We ran r²SCAN on intermetallic PdPb2 in I4/mcm (ε_biax = -1% in the (001) plane) and found that its a-axis lattice constant is 6.875 angstrom, its lattice constant c is 5.962 angstrom, its volumetric mass density is 12.28 g/cm3, its average distance from each atom to its closest neighbor is 2.972 angstrom, its shortest center-to-vertex distance in the Pd coordination polyhedron is 2.972 angstrom and its maximum first-shell Pd–neighbour separation r_max is 2.981 angstrom. Measurements on unstrained PdPb2 (CuAl2 type (C16), I4/mcm) find a = 6.84, c = 5.82 Å.
When zinc-blende manganese mononitride in F-43m is calculated with GGA-PBEsol, the a-axis lattice constant is 4.204 angstrom, the volumetric mass density is 6.164 g/cm3, the average distance from each atom to its closest neighbor is 1.820 angstrom and the min. NN distance for Mn is 1.820 angstrom.
We ran GGA-PBEsol on Ag3CuNi2Sn2 in P-4m2 (-0.8% biaxial strain in the (001) plane) and found that its a-axis lattice constant is 4.143 angstrom, its lattice constant c is 7.143 angstrom, its volumetric mass density is 10.05 g/cm3, its average distance from each atom to its closest neighbor is 2.707 angstrom, its shortest center-to-vertex distance in the Sn coordination polyhedron is 2.678 angstrom and its maximum first-shell Sn–neighbour separation r_max is 3.404 angstrom.
We ran GGA-PBE on Pd6SiGe2 in P3 and found that its a-axis lattice constant is 6.683 angstrom, its lattice constant c is 3.535 angstrom, its volumetric mass density is 9.858 g/cm3, its average distance from each atom to its closest neighbor is 2.503 angstrom, its shortest center-to-vertex distance in the Pd coordination polyhedron is 2.446 angstrom and its maximum first-shell Pd–neighbour separation r_max is 3.244 angstrom.